{"compound": "monoclinic Ge1 O6 Si2", "space_group": "C2, No. 5", "system": "+2% uniaxial strain along [001], other dimensions held", "method": "rigid-ion Morse (force field)", "energy relative to the unstrained structure [meV per atom]": 1.268, "stress along the uniaxial loading direction (positive for tension) [GPa]": 1.458}
{"compound": "orthorhombic Al2 Bi3 In2 P1", "space_group": "Pmm2, No. 25", "system": "+1.2% biaxial strain in the (010) plane", "method": "MACE-MPA-0 (machine-learned potential)", "energy relative to the unstrained structure [meV per atom]": 1.740, "average of the two in-plane principal stresses (tension taken as positive) [GPa]": 0.713}
{"compound": "alpha-quartz SiO2", "space_group": "P3221", "system": "-1.5% biaxial strain in the (0001) plane", "method": "non-SCC DFTB (tight binding)", "energy relative to the unstrained structure [meV per atom]": 1.360, "average of the two in-plane principal stresses (tension taken as positive) [GPa]": -1.215}
{"compound": "orthorhombic Co1 Ge3 Pd2 Ti3", "space_group": "Amm2, No. 38", "system": "+0.5% uniaxial strain along [100]", "method": "MACE-MPA-0 (machine-learned potential)", "energy relative to the unstrained structure [meV per atom]": 0.129, "stress along the uniaxial loading direction (positive for tension) [GPa]": 0.567}
{"compound": "tetragonal BiOCl", "space_group": "P4/nmm", "system": "-2% uniaxial strain along [001]", "method": "MACE-MPA-0+D3(BJ) (machine-learned potential)", "energy relative to the unstrained structure [meV per atom]": 1.023, "stress along the uniaxial loading direction (positive for tension) [GPa]": -0.927}
{"compound": "monoclinic As4 Ba1 Ca1 Mg4", "space_group": "P2/m, No. 10", "system": "-1.6% biaxial strain in the (001) plane", "method": "GGA-PBEsol", "energy relative to the unstrained structure [meV per atom]": 4.277, "average of the two in-plane principal stresses (tension taken as positive) [GPa]": -1.745}
{"compound": "tetragonal Ca1 S2 Se2 Sn3", "space_group": "P4/mmm, No. 123", "system": "+2% biaxial strain in the (001) plane", "method": "GGA-PBEsol", "energy relative to the unstrained structure [meV per atom]": 8.792, "average of the two in-plane principal stresses (tension taken as positive) [GPa]": 2.689}
{"compound": "2H-tungsten diselenide", "system": "+2% biaxial strain in the (0001) plane, other dimensions held", "method": "PBE+D3(BJ)", "energy relative to the unstrained structure [meV per atom]": 10.90, "average of the two in-plane principal stresses (tension taken as positive) [GPa]": 4.411}
{"compound": "monoclinic Ag3 Al1 Cu3 Sn1", "space_group": "Pm, No. 6", "system": "+3.6% biaxial strain in the (001) plane", "method": "MACE-MPA-0 (machine-learned potential)", "energy relative to the unstrained structure [meV per atom]": 7.501, "average of the two in-plane principal stresses (tension taken as positive) [GPa]": 2.421}
{"compound": "trigonal Mn6 O1", "space_group": "P-31m, No. 162", "system": "+0.5% uniaxial strain along [0001]", "method": "CHGNet 0.3.0 (machine-learned potential)", "remark": "doubtful: it relaxed to a cell whose proportions differ from the given one's by over 8%", "energy relative to the unstrained structure [meV per atom]": 0.196, "stress along the uniaxial loading direction (positive for tension) [GPa]": 1.179}
{"compound": "tetragonal Ca1 O4 Sn2 Zn1", "space_group": "I4mm, No. 107", "system": "-1% biaxial strain in the (001) plane", "method": "PBE+D3(BJ)", "energy relative to the unstrained structure [meV per atom]": 1.487, "average of the two in-plane principal stresses (tension taken as positive) [GPa]": -1.282}
{"compound": "rhombohedral C2 Si1 Ti1", "space_group": "R3m, No. 160", "system": "+1.6% uniaxial strain along [0001], other dimensions held", "method": "r2SCAN+D3(BJ)-ATM", "energy relative to the unstrained structure [meV per atom]": 3.573, "stress along the uniaxial loading direction (positive for tension) [GPa]": 6.084}
{"compound": "trigonal In1 N3 Y2", "space_group": "P-3m1, No. 164", "system": "-2% uniaxial strain along [0001]", "method": "GGA-PBE", "energy relative to the unstrained structure [meV per atom]": 5.003, "stress along the uniaxial loading direction (positive for tension) [GPa]": -5.420}
{"compound": "LuScO2Br2", "space_group": "P4mm", "system": "-1.2% biaxial strain in the (001) plane", "method": "PBE+D3(BJ)", "energy relative to the unstrained structure [meV per atom]": 3.384, "average of the two in-plane principal stresses (tension taken as positive) [GPa]": -2.396}
{"compound": "21R-silicon carbide", "system": "-1.6% biaxial strain in the (0001) plane", "method": "Tersoff (force field)", "energy relative to the unstrained structure [meV per atom]": 10.13, "average of the two in-plane principal stresses (tension taken as positive) [GPa]": -10.08}
{"compound": "orthorhombic Au7 Pd1", "space_group": "Cmmm, No. 65", "system": "-2% uniaxial strain along [100]", "method": "WC", "remark": "doubtful", "energy relative to the unstrained structure [meV per atom]": 1.028}
{"compound": "Cl1 P1 W1", "system": "two-dimensional crystal, +2% biaxial strain in its plane", "method": "GGA-PBE", "energy relative to the unstrained structure [meV per atom]": 8.822, "avg. in-plane σ2D (tension > 0) [N/m]": 2.379}
{"compound": "rhombohedral Al1 As4 In6 Sb3", "space_group": "R3m, No. 160", "system": "+2% biaxial strain in the (0001) plane", "method": "SCAN", "energy relative to the unstrained structure [meV per atom]": 7.205, "average of the two in-plane principal stresses (tension taken as positive) [GPa]": 2.069}
{"compound": "GaAlAsSb", "space_group": "R3m", "system": "+1.5% uniaxial strain along [0001], other dimensions held", "method": "PET-OMAD-S (machine-learned potential)", "energy relative to the unstrained structure [meV per atom]": 1.947, "stress along the uniaxial loading direction (positive for tension) [GPa]": 1.608}
{"compound": "monoclinic Hg1 O2 Pt1", "space_group": "P2_1/c, No. 14", "system": "-2% uniaxial strain along [010]", "method": "GGA-PBEsol", "energy relative to the unstrained structure [meV per atom]": 0.720, "stress along the uniaxial loading direction (positive for tension) [GPa]": -0.723}
{"compound": "Li4Au2GaPb", "space_group": "R3m", "system": "-3% biaxial strain in the (10-10) plane", "method": "MACE-MPA-0 (machine-learned potential)", "energy relative to the unstrained structure [meV per atom]": 7.443, "average of the two in-plane principal stresses (tension taken as positive) [GPa]": -2.359}
{"compound": "gallium selenide (GaSe)", "system": "two-dimensional crystal, +1.6% biaxial strain in its plane", "method": "GGA-PBE", "energy relative to the unstrained structure [meV per atom]": 4.260, "avg. in-plane σ2D (tension > 0) [N/m]": 1.300}
{"compound": "orthorhombic As3 In4 P1", "space_group": "Pmm2, No. 25", "system": "-2.4% biaxial strain in the (001) plane", "method": "GFN1-xTB (tight binding)", "energy relative to the unstrained structure [meV per atom]": 5.344, "average of the two in-plane principal stresses (tension taken as positive) [GPa]": -1.326}
{"compound": "β-silicon nitride", "system": "+1% uniaxial strain along [0001]", "method": "SevenNet-0 (machine-learned potential)", "energy relative to the unstrained structure [meV per atom]": 1.378, "stress along the uniaxial loading direction (positive for tension) [GPa]": 4.154}
{"compound": "monoclinic Ag1 Cs4 Li1 O8 V2", "space_group": "Cm, No. 8", "system": "-3% uniaxial strain along [100]", "method": "GGA-PBEsol", "energy relative to the unstrained structure [meV per atom]": 1.711, "stress along the uniaxial loading direction (positive for tension) [GPa]": -0.893}
{"compound": "orthorhombic Br1 Cl1 N2 Zr2", "space_group": "Pmm2, No. 25", "system": "+1.6% biaxial strain in the (001) plane, other dimensions held", "method": "PBE+D3(BJ)", "energy relative to the unstrained structure [meV per atom]": 6.495, "average of the two in-plane principal stresses (tension taken as positive) [GPa]": 3.234}
{"compound": "monoclinic Al1 Ga3 In2 N6", "space_group": "Cm, No. 8", "system": "+3% biaxial strain in the (001) plane, other dimensions held", "method": "SevenNet-l3i5 (machine-learned potential)", "energy relative to the unstrained structure [meV per atom]": 24.25, "average of the two in-plane principal stresses (tension taken as positive) [GPa]": 9.461}
{"compound": "InAlAsSb", "space_group": "P3m1", "system": "+1.5% biaxial strain in the (10-10) plane, other dimensions held", "method": "GGA-PBEsol", "energy relative to the unstrained structure [meV per atom]": 4.933, "average of the two in-plane principal stresses (tension taken as positive) [GPa]": 1.806}
{"compound": "rhombohedral Bi2 Ni2 Sr1 Ti1", "space_group": "R3m, No. 160", "system": "+0.8% biaxial strain in the (0001) plane", "method": "GGA-PBEsol", "energy relative to the unstrained structure [meV per atom]": 1.009, "average of the two in-plane principal stresses (tension taken as positive) [GPa]": 1.115}
{"compound": "orthorhombic cadmium antimonide (CdSb)", "space_group": "Pbca, No. 61", "system": "-0.75% biaxial strain in the (001) plane", "method": "DFT-LDA", "energy relative to the unstrained structure [meV per atom]": 1.055, "average of the two in-plane principal stresses (tension taken as positive) [GPa]": -0.719}
{"compound": "Zn2SeTe", "space_group": "P-4m2", "system": "+1% biaxial strain in the (100) plane, other dimensions held", "method": "PET-MAD-S 1.6 (machine-learned potential)", "energy relative to the unstrained structure [meV per atom]": 1.967, "average of the two in-plane principal stresses (tension taken as positive) [GPa]": 1.203}
{"compound": "tetragonal Mg1 O2 Pb1", "space_group": "P4/nmm, No. 129", "system": "+0.8% uniaxial strain along [001]", "method": "PET-OMAD-S (machine-learned potential)", "energy relative to the unstrained structure [meV per atom]": 0.113, "stress along the uniaxial loading direction (positive for tension) [GPa]": 0.212}